Computed values

Compound & System & Method & Remark & Result \\
\hline
gaseous MoCp(CO)2 & name: dicarbonyl(cyclopentadienyl)molybdenum & ωB97M-V//ωB97X-D3(BJ) & - & adiabatic electron affinity 1.45 eV \\
gaseous BMe2(StBu) & name: (tert-butanethiolato)dimethylborane & CCSD(T)//ωB97X-D3(BJ) & not checked against measurements; the ion is at best metastable & adiabatic electron affinity -0.54 eV; vertical detachment energy (VDE) of the anion 0.33 eV \\
gaseous WCp(CO)2 & name: dicarbonyl(cyclopentadienyl)tungsten & B2GP-PLYP-D3(BJ)//ωB97X-D3(BJ) & this method's mean absolute error is over its lab check's limit; a ground state's spin is unsure & adiabatic electron affinity 1.82 eV \\
gaseous Sc(allyl)2 & name: bis(allyl)scandium & ωB97M-V//ωB97X-D3(BJ) & not checked against measurements; a ground state's spin is unsure & adiabatic electron affinity 0.41 eV \\